With LDA (VWN), we obtain for Rh2Y2Mg [Immm, orthorhombic] a density of states within about 0.2 eV of the Fermi level of 0.533 states/eV per atom.